{"compound": "α-cristobalite SiO2(101) with 4.9 Si-CH3 per nm²", "system": "surface C atom (bonded to 3 H, and to Xe of the adsorbate; 2.0 Å above the adsorbate-free surface's top heavy atom) beside reacted XeF2 (split into CH3FXe (with CH3 from the slab, with no bond to the surface) and F (on Si)), coverage 0.61 per nm²", "method": "r2SCAN+rVV10", "remark": "other products may be lower", "length of the C–H bond [angstrom]": 1.08, "surface–adsorbate C–Xe bond length [angstrom]": 2.22}
{"compound": "gaseous (diethylamino)silane (SiH3(NEt2))", "system": "C atom (bonded to 3 H and C; one of 2 alike), isolated molecule", "method": "r2SCAN+rVV10", "length of the C–H bond [angstrom]": 1.09, "C–C bond length [angstrom]": 1.53}
{"compound": "clean m-ZrO₂(1̄11)", "system": "C atom (in C3H8N; bonded to 3 H and N) of the adsorbed product of the step Hf(NEtMe)4 → Hf(NEtMe)3* + NEtMe*, coverage 0.75 per nm²", "method": "r2SCAN+rVV10", "remark": "the product may have lower forms", "length of the C–H bond [angstrom]": 1.10, "length of the C–N bond [angstrom]": 1.45, "height above the topmost non-hydrogen atom of the adsorbate-free surface [angstrom]": 1.8}
{"compound": "bare Si(100), with buckled dimers (p(2×2))", "system": "C atom (in C2H5; bonded to 3 H and C) of reacted AlEt3 (split into C4H10Al (on Si) and C2H5 (on Si)), coverage 0.85 per nm²", "method": "r2SCAN+rVV10", "remark": "other products may be lower", "length of the C–H bond [angstrom]": 1.09, "C–C bond length [angstrom]": 1.53, "height above the topmost non-hydrogen atom of the adsorbate-free surface [angstrom]": 1.4}
{"compound": "H/Ge(100)-(2×1) (1 ML, one H per dimer atom)", "system": "C atom (in C3H9Si; bonded to 3 H and Si; one of 3 alike) of the adsorbed product of the step Ge-H* + SiMe3(NMe2) → Ge-SiMe3* + HNMe2, coverage 0.78 per nm²", "method": "r2SCAN+rVV10", "remark": "the product may have lower forms", "length of the C–H bond [angstrom]": 1.09, "length of the C–Si bond [angstrom]": 1.87, "height above the topmost non-hydrogen atom of the adsorbate-free surface [angstrom]": 3.4}
{"compound": "bare Ir(111) surface", "system": "C atom (in C6H14NSi; bonded to H, N and 2 C; one of 2 alike) of reacted SiH3(NiPr2) (split into C6H14NSi (on Ir) and 3 × H (on Ir)), coverage 0.98 per nm²", "method": "r2SCAN+rVV10", "remark": "other products may be lower", "length of the C–H bond [angstrom]": 1.09, "length of the C–N bond [angstrom]": 1.48, "C–C bond length [angstrom]": 1.53, "height above the topmost non-hydrogen atom of the adsorbate-free surface [angstrom]": 4.4}
{"compound": "bare Co(0001) surface", "system": "C atom (in C2H5S; bonded to 2 H, C and S) of the adsorbed product of the step EtSH → SEt* + H* (EtSH dissociates at a bond to H), coverage 1.19 per nm²", "method": "r2SCAN+rVV10", "remark": "the product may have lower forms", "length of the C–H bond [angstrom]": 1.09, "C–C bond length [angstrom]": 1.51, "length of the C–S bond [angstrom]": 1.85, "height above the topmost non-hydrogen atom of the adsorbate-free surface [angstrom]": 3.4}
{"compound": "β-Si₃N₄ (0001) with surface densities of 6.0 nm⁻² for NH₂ and 6.0 nm⁻² for NH", "system": "C atom (in C4H11NSi; bonded to 3 H and C; one of 2 alike) of the adsorbed product of the step N-SiH2(NEt2)* + H → N-SiH2(NEtCHMe)* + H2 (earlier: SiH2(NEt2)2 binds at N-H and loses NEt2 as HNEt2), coverage 0.67 per nm²", "method": "r2SCAN+rVV10", "remark": "the product may have lower forms", "length of the C–H bond [angstrom]": 1.09, "C–C bond length [angstrom]": 1.52, "height above the topmost non-hydrogen atom of the adsorbate-free surface [angstrom]": 3.8}